Compound, Space group, System, Method, Remark, Result
Zr solute at the Σ17 (530)[001] symmetrical tilt GB in bcc Mo, -, "substituting on the most open Mo site, one solute atom per 0.87 nm²", r2SCAN, this method missed its lab check, "ΔE_seg (bulk Mo substitutional reference, negative = exothermic segregation) -0.72 eV"
gas-phase dissociative ionization e⁻ + AlMe(SiMe3) → AlMe⁺ + SiMe3 + 2 e⁻, -, -, ωB97M-V//ωB97X-D3(BJ), not checked against measurements, thermochemical onset at 0 K 9.03 eV
melt-quenched amorphous InGaZnO4 (quench rate 3 K/ps), -, "O atom (bonded to 1 In, 1 Ga and 1 Zn; 3.68 Å from the defect) at an O vacancy (charge +2; the missing O was bonded to 1 In, 1 Ga and 2 Zn; nearest metals Zn at 1.8 Å, Zn at 1.8 Å, Ga at 2.7 Å, In at 3.0 Å and Zn at 3.0 Å)", r2SCAN, "not checked against measurements; a learned potential made the glass; includes a lasting rearrangement of the glass; without the cell's charged background, about 0.2 eV higher per unit of positive charge; with the core hole its sign may differ", initial-state O 1s core-level shift (CLS) from the mean O binding energy in the defect-free film -0.45 eV; initial-state chemical shift of the O 1s XPS binding energy from the same atom's defect-free value 0.07 eV
amorphous In-Ga-Zn-O (In:Ga:Zn = 1:4:1), -, "Ga atom (bonded to 4 O; 3.62 Å from the defect) at interstitial H (charge +1; as a hydroxyl; nearest metals Ga at 2.5 Å, Zn at 2.5 Å, In at 3.0 Å, Ga at 3.4 Å and In at 3.4 Å)", r2SCAN, "not checked against measurements; a learned potential made the glass; without the cell's charged background, about 0.2 eV higher per unit of positive charge; with the core hole its sign may differ", initial-state Ga 1s core-level shift (CLS) from the mean Ga binding energy in the defect-free film 0.67 eV; initial-state chemical shift of the Ga 1s XPS binding energy from the same atom's defect-free value -0.03 eV
SiH3N(CH3)2 adsorbed on Co/Si-terminated CoSi(100) precovered with 1.3 iPr-amd per nm², -, "1.56 nm² cell, iPr-amd: N,N'-diisopropylacetamidinate", optB88-vdW//rev-vdW-DF2, the same calculation in rev-vdW-DF2 missed its lab check on clean surfaces; it may split as it lands, binding energy to the surface (negative if bound) -1.20 eV
gas-phase reaction Ge(NMe2)2 → GeH(NMe2) + MeN=CH2, -, -, PBE0-D3(BJ), not checked against measurements, 298 K reaction enthalpy 147.5 kJ mol⁻¹; ΔS of reaction at T = 298 K and p = 1 bar 171 J/(mol K)
gas-phase negative ion formation via e⁻ + CoCl(CO)2 → Co(CO)2⁻ + Cl, -, -, ωB97M-V//ωB97X-D3(BJ), not checked against measurements; a ground state's spin is unsure; spin-contaminated, thermochemical onset at 0 K 3.27 eV
"V_O near the a-SiO2/a-InGaZnO4 interface, model 2", -, 0.4 Å into the amorphous SiO2 from interface 1, TASK, one site in one model; shallow levels aren't counted; includes a wider rearrangement of the stack, equilibrium trap charge state with E_F at E_v of a-InGaZnO4 2 e; stable charge state at the CBM of amorphous InGaZnO4 0.00 e
reaction Ir(cyclo[CH2CHCHCHCHCH])(EtCp)* → Ir(EtCp)* + cyclo[CH2CHCHCHCHCH]* on Ir(211), -, -, rev-vdW-DF2, "this method missed its lab check; close to its periodic image, so may depend on the cell's size; an earlier saddle may be higher", "intrinsic activation energy of the surface step, from the adsorbed reactant 0.09 eV"
defect complex of N_O and F near the interface of amorphous Al2O3 on amorphous InGaZnO4, -, 2.5 Å into the amorphous InGaZnO4 from interface 1, HSE06, one site in one model; includes a wider rearrangement of the stack; an unsure charge correction; not checked against measurements, "energy gain on capture of a free F atom (positive if bound) without change of the charge state -1 2.97 eV; E_bind of F (isolated-atom reference, positive = stable against loss of the atom), E_F at the amorphous InGaZnO4 CBM 4.09 eV"
gas-phase reaction ZnH(OtBu) → ZnH(OH) + Me2C=CH2, -, -, PBE0-D3(BJ), not checked against measurements, ΔH‡_298K for a single step 243.4 kJ mol⁻¹; activation entropy ΔS‡ at T = 298 K and p = 1 bar for a single step 13 J/(mol K)
substitutional S on the Si sublattice at the (211) twin boundary in C11b WSi2, -, "most stable site, one solute atom per 0.85 nm²", r2SCAN, -, closest S-Si separation at the solute atom 2.28 Å; closest S-W separation at the solute atom 2.50 Å; Q_Bader(S solute) -1.10 e; atomic volume of the S solute (Voronoi) 14.1 Å^3
first intermediate in the aqueous cleavage of the Si-N bond of Si(NH2)3-NHSi(CH3)3 (a cluster model of SiCN) by HF with H3O⁺, -, "3 further explicit waters, etchant at 1 mol/L, its parts already together, associative path; at this point: adduct", ωB97M-V/SMD//B3LYP-D4, -, "WBI(Si–N_leaving) 0.74; IAO charge on the central Si atom 1.79 e; leaving-nitrogen IAO charge -1.16 e; WBI(Si–F, new bond) 0.58"
single Mo atom on freestanding 1T-TiS2 monolayer with one S vacancy in the top S layer, -, -, RPBE on r²SCAN+rVV10 geometries, not checked against measurements; assumes that the spin changes freely, activation energy for penetration of the sheet from its lowest-energy site 1.59 eV
unsupported 3-cation-layer HfO2 (110) slab cleaved from the tetragonal P42/nmc phase, -, "indexed on a 3.6 × 3.6 × 5.2 Å cell, bare", r²SCAN+rVV10, "not checked against measurements; the film left that phase as it relaxed, and what it became depends on the search", "effective coordination number (ECN) in cation layer 1 from the surface, top and bottom averaged 4.7; effective coordination number (ECN) in cation layer 2 from the surface, top and bottom averaged 5.6"
*C2H6 → *C2H5 + *H on the Hf/N-terminated HfN(100) facet, -, -, RPBE//rev-vdW-DF2, the program warned about an electronic state, transition-state energy relative to the gas-phase reactant 1.69 eV
breakdown of AlH(CH3)2 already adsorbed on Al-terminated θ-CuAl2(001) into co-products AlH(CH3)* and CH3*, -, -, RPBE//rev-vdW-DF2, this method puts whole depositions too far uphill, energy of reaction with all species adsorbed separately -0.19 eV
gas-phase reaction Ba(iPr-amd)2 → Ba(iPr-amd) + iPr-amd, -, "iPr-amd: N,N'-diisopropylacetamidinato", ωB97M(2)//PBE0-D3(BJ), not checked against measurements, BDE_298 388.3 kJ mol⁻¹
bare Cu(111) versus amorphous HfO2 with 6.7 OH per nm², -, "initial uptake of HfCl4 with no inhibitor, precursor at 10 Pa", transition-state theory on r²SCAN+rVV10 (no better than guessing on published processes), "this method missed its lab check on sticking probabilities; first steps on ideal surfaces, not a film's selectivity; one patch of a glass that a learned potential made; the limits are for a further step that takes 1 s or no time; this approach missed its lab check on selectivity; uptake on HfO2 may be too high", lower limit of log10 of the uptake-rate ratio Cu(111)/HfO2 at 150 °C -3.0; lower limit of log10 of the uptake-rate ratio Cu(111)/HfO2 at 250 °C -5.5; lower limit of log10 of the uptake-rate ratio Cu(111)/HfO2 at 350 °C -7.2; upper limit of log10 of the uptake rate on Cu(111) over that on HfO2 at 150 °C 0.0; upper limit of log10 of the uptake rate on Cu(111) over that on HfO2 at 250 °C 0.0; upper limit of log10 of the uptake rate on Cu(111) over that on HfO2 at 350 °C 0.0
NaCl-type MgO–CaO superlattice with (110) orientation, -, "2 and 2 cation planes in turn, stress-free", PBEsol, not checked against measurements, energy relative to 0.5 rock-salt MgO + 0.5 rock-salt CaO 161.1 meV per formula unit
gaseous MoCpMe2⁺, -, "triplet, cation of: (cyclopentadienyl)dimethylmolybdenum", ωB97X-D3(BJ), a ground state's spin is unsure, Hirshfeld atomic charge of Mo 0.77 e; Cp ligand charge (Hirshfeld) 0.33 e; least positive methyl ligand charge (Hirshfeld) -0.08 e; most positive methyl ligand charge (Hirshfeld) -0.02 e; Hirshfeld spin density on Mo 1.79; Hirshfeld α − β electron population of the cyclopentadienyl ligand 0.13
hydroxylated alpha-phase Al2O3 (0001) with 15.3 × 10¹⁴ bridging OH groups per cm², -, "Cl atom (in Cl3Ti; bonded to Ti; accepting an H bond from O; Cl-Ti 2.34 Å) of the adsorbed product of the step O-H* + TiCl4 → O-TiCl3* + HCl, coverage 0.73 per nm²", PBEsol ΔSCF on r²SCAN+rVV10 geometries, "its lab check passed, but had no case like this; the product may have lower forms", "Cl 2p3/2 BE (vs. E_vac of the adsorbate-free surface, one-point calibration to experiment) 202.08 eV"
amorphous SiBCN with 8 at.% H (Si28B24N54C8H10 model), -, "reaction B-C + H2 → B-H + H-C of one molecule with one B-C bond, at one 1.57 Å bond picked as typical, with the attacked B bonded to 2 N and 1 C, and the leaving C to 2 B and 2 Si at angles of 108°, 113° and 114° to the bond, in the product", r²SCAN+rVV10, the glass is a bond-switching model, distance of the departing carbon atom from the attacked boron atom 2.87 Å; interatomic distance from the attacked B center to the attacking H of the reacting molecule 1.19 Å; d(H_attacking–H_transferred) 2.57 Å; internuclear distance r from the migrating H to the leaving-group C 1.07 Å
OH-terminated amorphous Ta2O5 (4.7 OH nm⁻²), -, "H2 adsorbed on a full inhibitor layer of bis(dimethylamino)dimethylsilane (bound by SiMe2(NMe2)2 + H* → SiC4H12N* + C2H7N; 3.1 per nm²), 1.27 nm² cell", optB88-vdW//r²SCAN+rVV10, r2SCAN+rVV10 missed its lab check on layers' densities and losses; one patch of a glass that a learned potential made; the slab has a lower form, "energy of molecular adsorption, with negative values meaning bound -0.06 eV"
Al, Fm-3m, "free-standing 0.69 nm thick (111) film, 3 atomic layers, with 7.3 F atoms/nm² adsorbed in an ordered layer on the top face", r2SCAN, partly reconstructed from the ideal cut, electronic density of states D(E_F) per atom of the conducting material 0.420 states/(eV atom)
bixbyite In2O3, -, "Ca substituting for In, charge +1, spin 1, on the In site with 6 O at a mean 2.18 Å, about Ci symmetry, nucleus: In with 6 O at 2.14 to 2.20 Å, 2.15 Å from the atom with the most spin, mean of 2 alike", DD-PBE0 on HSE06 geometries, "a lower, rearranged state exists", e²Qq/h of ¹¹⁵In -78.9 MHz; atomic spin population (Voronoi partitioning) -0.009 electrons
AlN, -, "H interstitial neighboring a N interstitial, charge +1, spin 1/2, about C1 symmetry, nucleus: Al with 4 N at 1.85 to 1.87 Å, 1.85 Å from the atom with the most spin", HSE06, the isotropic part lacks core polarization, aluminum-27 A-tensor principal value closest to zero -22.4 MHz; principal ²⁷Al hyperfine coupling of second-largest magnitude -23.8 MHz; largest-magnitude principal component of A(²⁷Al) -24.3 MHz
gas-phase dissociative ionization e⁻ + WOCl4(OMe2) → WCl4(OMe2) + O⁺ + 2 e⁻, -, -, PBE0-D3(BJ)//ωB97X-D3(BJ), not checked against measurements, thermochemical onset at 0 K 19.64 eV
Ru(C5H5)2 adsorbed on the clean W(110) surface, -, "coverage 0.88 per nm², intact", vdW-DF2, "the same calculation in r2SCAN+rVV10 missed its lab check; partly dissociated, with a bond stretched by over 18%", ΔE_ads (negative means binding) -2.23 eV
an isolated pair of neutral Na and Fe atoms, -, lowest electronic state found, scalar-relativistic r²SCAN, -, highest occupied orbital eigenvalue ε_H at 1.6 Å -3.61 eV; highest occupied orbital eigenvalue ε_H at 1.8 Å -3.35 eV; highest occupied orbital eigenvalue ε_H at 2 Å -3.05 eV; highest occupied orbital eigenvalue ε_H at 2.2 Å -2.78 eV; highest occupied orbital eigenvalue ε_H at 2.4 Å -2.55 eV
"S-doped GaAs (F-43m, 6.9×10²⁰ cm⁻³, 3.12% of As sites substituted)", -, "periodic array of neutral dopants, at the undoped r2SCAN lattice, no spin-orbit coupling", LAK on r²SCAN geometries, not checked against measurements, "VBM shift upon doping, with host-core alignment -0.078 eV; retained spectral weight at the valence band maximum (VBM) 98 %; S character of the VBM 1.2 %; doping-induced conduction band edge shift (aligned at the host cores) -0.200 eV; retained spectral weight at the conduction band minimum (CBM) 73 %; CBM weight on S 4.3 %"
"AlN in the flat-layer P6_3/mmc-type hexagonal structure (planarity imposed), 16.7% of cation sites occupied by Gd", -, "clamped to the wurtzite phase's (0001) plane at -1% biaxial strain, one quasi-random Al40Gd8N48 cell", r²SCAN+rVV10, not checked against measurements, relative energy with respect to the wurtzite film 493.4 meV per formula unit